Q: What does DFT-PBEsol give for As incorporated on the Cd sublattice in CCdN2 (space group #166) (1 in 8)?
A: The a-axis length is 3.530 Å, the c-axis length is 14.45 Å, the mean dopant–neighbour distance over the 6 closest atoms is 2.301 Å and the volumetric strain based on volume per atom is -0.162 %.

Q: What does DFT-r2SCAN give for Sb substituting for As (site 1 of 3) in AgGe2As3 (space group Cc) (1 in 18)?
A: The a-axis length is 7.048 Å, the cell parameter along the b axis is 12.39 Å, the c-axis length is 6.999 Å, the mean dopant–neighbour distance over the 4 closest atoms is 2.651 Å and the volumetric strain based on volume per atom is 1.336 %.

Q: What does DFT-r2SCAN give for intermetallic Nb24Al27Co (space group #166)?
A: The a-axis length is 10.33 Å and the c-axis length is 27.26 Å.

Q: What does DFT-PBEsol give for intermetallic Zr6VGa2 (space group #189)?
A: The a-axis length is 7.533 Å, the c-axis length is 3.620 Å, the D_calc is 6.885 g/cc, the avg. NN distance rNN is 2.785 Å and the shortest interatomic distance is 2.643 Å.

Q: What does DFT-HSE06 give for indium aluminum nitride (InAlN2) (space group #33)?
A: The a-axis length is 5.708 Å, the cell parameter along the b axis is 6.632 Å, the c-axis length is 5.347 Å, the D_calc is 5.573 g/cc, the avg. NN distance rNN is 1.951 Å and the shortest interatomic distance is 1.881 Å.

Task: estimate the DFT-r2SCAN result for As incorporated on the Si sublattice (site 2 of 4) in tin silicide (SnSi4) (space group #15) (1 in 24).
Answer: a-axis length 5.663 Å, cell parameter along the b axis 28.36 Å, c-axis length 3.991 Å, mean dopant–neighbour distance over the 4 closest atoms 2.556 Å and volumetric strain based on volume per atom 0.122 %

Task: estimate the DFT-PBEsol result for a (110)-oriented slab of intermetallic Sc2NiGa (about 9 Å thick (on the ordered crystal's own axes)).
Answer: a-axis length 4.528 Å, cell parameter along the b axis 6.521 Å, avg. NN distance rNN 2.624 Å and z_max − z_min of the atomic positions 6.898 Å

Q: What does DFT-r2SCAN give for Si substituting for Ga (next to 4 As) in InGa2NAs2 (space group Imm2) (25% Si)?
A: The a-axis length is 3.795 Å, the cell parameter along the b axis is 3.851 Å, the c-axis length is 16.42 Å, the mean dopant–neighbour distance over the 4 closest atoms is 2.352 Å and the volumetric strain based on volume per atom is -0.001 %.

Task: estimate the DFT-r2SCAN result for titanium niobium tungsten carbide (TiNb4WC4) (space group #2).
Answer: a-axis length 3.129 Å, cell parameter along the b axis 5.419 Å and c-axis length 7.593 Å

Q: What does rVV10 give for S incorporated on the Te sublattice (site 6 of 6) in BiIn2SbTe6 (space group #8) (1 in 18)?
A: The a-axis length is 7.600 Å, the cell parameter along the b axis is 4.380 Å, the c-axis length is 20.19 Å, the mean dopant–neighbour distance over the 3 closest atoms is 2.649 Å and the volumetric strain based on volume per atom is -1.449 %.

Task: estimate the DFT-r2SCAN result for intermetallic Ru4Ni (space group #71).
Answer: a-axis length 2.669 Å, cell parameter along the b axis 3.705 Å, c-axis length 13.15 Å, D_calc 11.82 g/cc, avg. NN distance rNN 2.566 Å and shortest interatomic distance 2.545 Å

Q: What does DFT-r2SCAN give for Al incorporated on the Sn sublattice (12-fold site) in yttrium tin antimonide (Y2Sn3Sb) (space group #141) (1 in 12)?
A: The a-axis length is 4.347 Å, the c-axis length is 33.56 Å, the mean dopant–neighbour distance over the 12 closest atoms is 3.382 Å and the volumetric strain based on volume per atom is -1.015 %.